Simulation summary

According to r2SCAN ΔSCF on r2SCAN+rVV10 geometries, a surface N atom (bonded to 4 Al, and to W of the adsorbate; 0.8 Å below the adsorbate-free surface's top heavy atom) beside reacted W(NtBu)2(NMe2)2 (split into C10H24N3W (on Al and N) and C2H6N (on Al)) on AlN(101̄0) (clean surface) (coverage 0.59 × 10¹⁴ cm⁻²) (remark: its lab check passed, but had no case like this; other products may be lower) has a N 1s core-level binding energy (CLBE, from the surface's pre-adsorption vacuum level, aligned to one measured peak) of 401.45 eV, a binding energy offset of the nitrogen 1s photoemission peak from the substrate's own peak of 0.35 eV, an initial-state contribution to the N 1s core-level shift relative to the substrate peak of 0.50 eV and a ΔBE_final(N 1s) vs. substrate peak of -0.15 eV.
According to r2SCAN+rVV10, a surface Ge atom (bonded to 3 Ge, and to Br of the adsorbate; 0.5 Å below the adsorbate-free surface's top heavy atom; one of 2 alike) beside reacted Br2 (split into 2 × Br (on Ge)) on adsorbate-free Ge(100) with buckled Ge-Ge dimers in a p(2×2) arrangement (coverage 0.78 × 10¹⁴ cm⁻²) (remark: other products may be lower) has a minimum bond distance r_min(Ge–Ge) of 2.46 Å, a d_max(Ge–Ge) of 2.53 Å and a Ge–Br(ads) bond length of 2.34 Å.
At the HSE06 ΔSCF on r2SCAN+rVV10 geometries level, a surface Zr atom (bonded to 6 O, and to N of the adsorbate; 1.2 Å below the adsorbate-free surface's top heavy atom) beside the adsorbed product of the step O-Zr(C5H5)(NMe2)2* → O-Zr(C5H5)(NMeCH2)* + HNMe2 (earlier: ZrCp(NMe2)3 binds at O-H and loses NMe2 as HNMe2) on monoclinic ZrO₂(1̄11) hydroxylated to 4.5 bridged OH groups/nm² (coverage 0.75 × 10¹⁴ cm⁻²) (remark: its lab check passed, but had no case like this; its calibration, in a metal, may not carry over; the product may have lower forms; less sure, as electrons probably drifted into a level that the hole pulls down; less sure for a transition metal in a compound) shows a Zr 3d5/2 core-level binding energy (CLBE, from the surface's pre-adsorption vacuum level, aligned to one measured peak) of 186.19 eV.
At the r²SCAN level, wurtzite-type GaN with lithium substituted on 12.5% and titanium on 25% of the cation sites (cell relaxed to zero stress, single Ga₃₀Ti₁₂Li₆N₄₈ SQS, all units switched together via the layered hexagonal phase) (remark: the same calculation in r2SCAN+rVV10 missed its lab check; real films switch at far lower fields) shows an E_c (intrinsic, max. path slope, forward) of 17.0 MV/cm and an intrinsic coercive field from max. dE/dP along the path, backward switching of 19.4 MV/cm.